Calculated properties

Within r2SCAN on r2SCAN+rVV10 geometries, the reaction Ga-O + NH3 → Ga-NH2 + H-O of one molecule with one Ga-O bond in Ga2O3 in the amorphous state (representative scissile bond of 2.01 Å, attacked Ga center 6-fold coordinated by O, departing O 3-fold by Ga, angled 112° and 136° from that bond) (remark: not checked against measurements; a learned potential made the glass; other bonds change too; the search is unsure in glasses with a metal; includes a lasting rearrangement of the glass) is found to have a relative energy ΔE of the reactant complex (free gas + empty glass = 0) of 1.42 eV. a single Pd adatom on Al(100) was studied in RPBE (remark: the same calculation in r2SCAN+rVV10 missed its lab check on metal adatoms; the adatom is partly embedded, or the surface buckles under it), where its ΔE_ads from the free atom (negative = exothermic) equals -4.404 eV. The recoil ejection of SiH from the surface of 4H-SiC(0001), with one H on each top Si atom (kick along the outward normal to the group SiH as a whole, which has 3 Si-C bonds to the surface and whose Si lies 1.49 Å below the highest atom, 0.98 nm² cell at 0 K, one trajectory after a recoil of 13.21 eV) was studied in r2SCAN molecular dynamics, where its maximum retarding force on the recoiling SiH fragment equals 8.37 eV/Å, its outward normal displacement Δz of SiH at the force maximum equals 1.06 Å, its θ of ejected SiH (from the normal, on clearing the surface) equals 3 °, its parallel kinetic energy E∥ of SiH on clearing the surface equals 0.00 eV, its kinetic energy of the SiH group about its centre of mass as it comes free equals 0.17 eV and its kinetic energy Ek of the slab as the SiH comes free of the surface equals 1.51 eV. gaseous Mo(cod)(CO) (name: carbonyl(1,5-cyclooctadiene)molybdenum) was studied in G0W0@ωB97X-D3(BJ)//ωB97X-D3(BJ) (remark: not checked against measurements), where its ionization energy of occupied level 7, counted from the highest, degenerate levels grouped equals 12.0 eV, its ionization energy of occupied level 8, counted from the highest, degenerate levels grouped equals 12.6 eV, its ionization energy of occupied level 9, counted from the highest, degenerate levels grouped equals 13.1 eV, its ionization energy of occupied level 10, counted from the highest, degenerate levels grouped equals 13.5 eV, its ionization energy of occupied level 11, counted from the highest, degenerate levels grouped equals 13.7 eV and its ionization energy of occupied level 12, counted from the highest, degenerate levels grouped equals 14.0 eV.